compound  space group  system  method  remark  result
Σ3 (55-4)//(-1-18) asymmetric tilt boundary about [1-10] in body-centered cubic molybdenum  -  -  r2SCAN  this method missed its lab check  excess energy of the grain boundary per unit area 1.198 J m-2; area-normalised excess volume 0.13 angstrom
transition state of the gas-phase silylation Ru(C2H5)Cp(CO)2 + SiH4 → Ru(C2H5)(SiH3)(CO)2 + CpH  -  singlet path  ωB97X-D3(BJ)  -  d(Ru–C) of the breaking bond 2.19 angstrom; bond order (Mayer) of the Ru–C bond undergoing cleavage 1.17; d(H–Si) of the breaking bond 2.08 angstrom; bond order (Mayer) of the H–Si bond undergoing cleavage 0.18; length of the developing ruthenium–silicon bond 2.43 angstrom; Mayer bond order (MBO) of the Ru–Si bond being formed 0.72
reaction in water of the OH⁻ anion with the silicon nitride model compound Si(NHSiH<sub>3</sub>)<sub>2</sub>F-NHSiH<sub>3</sub> to break the Si–N bond  -  3 further explicit waters, etchant at 1 mol/L, associative path  PBE0-D3(BJ)/SMD//B3LYP-D4  this method missed its lab check; ωB97M-V's Si-N barriers are far below those from measured etch rates  free energy of activation ΔG<sub>act</sub> (25 °C, max. rise from reactants or any prior minimum) 57.2 kJ mol⁻¹; common logarithm of the transition-state theory (TST) rate per bond per second in 1 molar etchant at 25 °C 2.8
Lu-substituted wurtzite GaN (41.7% cation-site substitution)  -  stress-free, one quasi-random Ga28Lu20N48 cell, uniform polarization reversal through the layered hexagonal structure  LDA  not checked against measurements  barrier height for polarization switching 163.9 meV per formula unit; energy difference between the reversed and initial states at fixed dopant positions -4.6 meV per formula unit; spontaneous polarisation along c, taken as half the switched charge 108.4 μC/cm2
perovskite SrHfO<sub>3</sub>:Al,Ta (1 Al_Hf + 1 Ta_Hf per 8 f.u.)  -  lowest arrangement found, stress-free, space group P-1  DD-PBE0 on r2SCAN+rVV10 geometries  not checked against measurements  calculated bandgap 5.5 eV
amorphous Si<sub>3</sub>N<sub>4</sub> surface with 4.3 NH<sub>2</sub> nm⁻² and 4.3 NH nm⁻²  -  reaction C2H2N3* + H2 → triazole + H* at a full inhibitor layer of 1,2,4-triazole (bound by triazole + NH2* → C2H2N3* + NH3; 3.4 per nm²), 1.16 nm² cell, gas at 10 Pa  transition-state theory on optB88-vdW//r2SCAN+rVV10  r2SCAN+rVV10 missed its lab check on layers' densities and losses; its edge-sharing tetrahedra may be unusually reactive; one patch of a glass that a learned potential made; the loss may only thin the layer; the slab has a lower form  log10 of the net rate per site in s⁻¹ at 150 °C, ignoring competing reactions -28.5; log10 of the net rate per site in s⁻¹ at 250 °C, ignoring competing reactions -22.2; log10 of the net rate per site in s⁻¹ at 350 °C, ignoring competing reactions -17.9; log10 of the net rate per site in s⁻¹ at 450 °C, ignoring competing reactions -14.8
the reaction Al(CH3)2Cl2* → Al(CH3)Cl2* + CH3* on Al/Rh-terminated RhAl(110)  -  -  harmonic transition-state theory on RPBE//rev-vdW-DF2  -  log10 k<sub>fwd</sub> (s⁻¹) at 200 °C 7.1; log10 k<sub>fwd</sub> (s⁻¹) at 300 °C 7.9; log10 k<sub>fwd</sub> (s⁻¹) at 400 °C 8.5; log10 of the reverse reaction rate per site in s⁻¹ at unit coverages and 300 °C 6.1
N occupying the oxygen site in a-Ga<sub>2</sub>O<sub>3</sub>  -  at an O site originally bonded to Ga at 1.85 Å, Ga at 1.85 Å, Ga at 1.96 Å, Fermi level at the conduction band minimum, against ½N2 and ½O2  HSE06 (relaxed in HSE06)  a learned potential made the glass; not checked against measurements, and a related check on crystals missed; one site in one model  defect formation energy, q = +1 6.57 eV; defect formation energy, q = 0 5.03 eV; defect formation energy, q = -1 3.79 eV
amorphous In-Ga-Zn-O (In:Ga:Zn = 10:1:1)  -  O atom (bonded to 2 Ga and 1 Zn; 2.21 Å from the defect) at interstitial H (charge -1; as a hydroxyl; nearest metals Ga at 2.4 Å, In at 2.4 Å, Zn at 2.6 Å, In at 2.8 Å and In at 3.1 Å)  LAK on r2SCAN geometries  such values missed their lab check; a learned potential made the glass; metals trap two of the electrons, and in HSE06 such forms are almost never as stable as charge +1; includes a lasting rearrangement of the glass  ¹⁷O NMR quadrupolar coupling parameter C_Q 4.14 MHz
amorphous In-Ga-Zn-O (In:Ga:Zn = 2:1:3)  -  In atom (neighbours O at 2.05, 2.08 and 2.20 Å; nearest metal Zn at 3.00 Å; 1.89 Å from the defect) with the most spin in its sphere at an O vacancy (charge +1; the missing O was bonded to 2 In and 2 Zn; nearest metals In at 1.9 Å, Zn at 2.1 Å, In at 2.4 Å, Zn at 2.5 Å and Zn at 3.5 Å)  r2SCAN  a learned potential made the glass; this form is never the stable one in HSE06  s-like net spin within the atom's PAW radius 0.099 electrons; p-orbital spin population in the atom's PAW sphere 0.084 electrons; d-orbital spin population in the atom's PAW sphere 0.006 electrons
aqueous [Cu(C6H15NO3)(H2O)]⁺  -  roughly tetrahedral, singlet, ligand bound by 2 alcohol OH and 1 amine N, protonated at alcohol O and coordinated alcohol O ×2; ligand, in any protonation state: triethanolamine  ωB97M-V/SMD//B3LYP-D4 with no outer waters  -  Wiberg bond index between Cu and the amine N of the ligand 0.12; lowest Wiberg bond order from Cu to the ligand's alcohol OH 0.08; highest Wiberg bond order from Cu to the ligand's alcohol OH 0.09; WBI(Cu–OH₂) 0.15
bare TiN(100)  -  reaction Ru(C6H6)(chd) → Ru(chd)* + C6H6* (Ru(C6H6)(chd) = (benzene)(1,3-cyclohexadiene)ruthenium) at a full inhibitor layer of bis(dimethylamino)dimethylsilane (bound by SiMe2(NMe2)2 → SiC4H12N* + C2H6N*; 1.1 per nm²), 1.78 nm² cell, gas at 10 Pa  transition-state theory on r2SCAN+rVV10  not checked against measurements; an unconfirmed saddle; its electronic state is in doubt; with estimated vibrations  Arrhenius activation energy referenced to the adsorbed state at 250 °C 1.70 eV; log10 of the prefactor of the reaction from the adsorbed state in s⁻¹ at 250 °C 13.0; log k (base 10, k in s⁻¹) for the surface reaction from the adsorbed state at 250 °C -3.3; base-10 logarithm of the reverse rate coefficient in s⁻¹ at 250 °C -1.2; log10(r<sub>fwd</sub> / s⁻¹) per site at 250 °C, reverse reaction neglected -11.0
isolated neutral P–Xe diatomic system  -  lowest electronic state found, spin-unrestricted  scalar-relativistic LDA  unlike r2SCAN's  twice the total spin projection (2S_z) at 0.35 Å 1
the (10-11) twin boundary in WC-type MoP  -  -  PBEsol  not checked against measurements  work of separation per unit area 3.64 J m-2
monoclinic zirconia  P2<sub>1</sub>/c  Cl<sub>O</sub>, charge +2, spin 1/2, on the O site with 3 Zr at a mean 2.09 Å, about C1 symmetry, nucleus: Zr with 7 O at 2.05 to 2.31 Å, 2.15 Å from the atom with the most spin  PBEsol on HSE06 geometries  this charge is never the stable one  quadrupole interaction constant eQV_zz/h for zirconium-91 -19.1 MHz; Voronoi atomic spin population ρ -0.010 electrons
Ru monomer on Ta(110) with a quarter of the first-layer atoms replaced by Sb  -  -  r2SCAN+rVV10  probably depends on the cell's size; the added element's arrangement is assumed  nearest Ta neighbor distance in the transition-state geometry of the most favorable hop 2.29 angstrom; Δz from the clean surface's topmost atom, at the saddle point of the hop with the lowest activation energy 1.16 angstrom; atoms-in-molecules (AIM) charge at the saddle point of the minimum-barrier hop -0.69 e; magnitude of the adatom's Hirshfeld spin moment at the transition state of the lowest-barrier hop 0.26 μB